[r²SCAN] LN-type SnZnO3: cell volume per atom = 11 Å^3/atom
[r²SCAN+rVV10] SnGe7Te8 [R3m]: cell volume per atom = 28 Å^3/atom
[r²SCAN] Li2KBN2 [I4/mmm, #139]: cell volume per atom = 12 Å^3/atom
[r²SCAN] V16Se15Br [Cm, #8]: cell volume per atom = 19 Å^3/atom
[r²SCAN] In5Mn2Hf4 [Pbam, #55]: cell volume per atom = 21 Å^3/atom
[HSE] CuCd2AlS4 [Cm]: cell volume per atom = 23 Å^3/atom
[r²SCAN] LaRh6Sb4 [P-6m2]: cell volume per atom = 18 Å^3/atom
[r²SCAN] ScLa3O6 [Ia-3, #206], without spin polarization: cell volume per atom = 17 Å^3/atom
[r²SCAN0] TiY8Si7O28 [Cm, #8], without spin polarization: cell volume per atom = 13 Å^3/atom
[HSE] Bi16HfO40S7 [P1, #1]: cell volume per atom = 15 Å^3/atom
[r²SCAN] GaZnMg [C2/m, #12]: cell volume per atom = 17 Å^3/atom
[r²SCAN] PtNiCa2P2 [Pmc21, #26]: cell volume per atom = 19 Å^3/atom